According to DFT-r2SCAN, TaVP (Pnma) has a mean Bader basin volume (Ta) of 14.4 Å³, a mean Bader basin volume (V) of 10.1 Å³ and a mean Bader basin volume (P) of 16.9 Å³.

According to DFT-r2SCAN, AlGa₄Mg₃ (Pmma, no. 51) has a mean Bader basin volume (Mg) of 6.6 Å³, a mean Bader basin volume (Ga) of 26.9 Å³ and a mean Bader basin volume (Al) of 17.4 Å³.

At the DFT-r2SCAN level, TiPdF₆ (R-3, no. 148) shows a mean Bader basin volume (Pd) of 14.7 Å³, a mean Bader basin volume (Ti) of 6.5 Å³ and a mean Bader basin volume (F) of 14.5 Å³.

At the r2SCAN+rVV10 level, MgYKBr₆ (P-31c, no. 163) shows a mean Bader basin volume (K) of 22.0 Å³, a mean Bader basin volume (Y) of 14.7 Å³, a mean Bader basin volume (Mg) of 6.0 Å³ and a mean Bader basin volume (Br) of 41.9 Å³.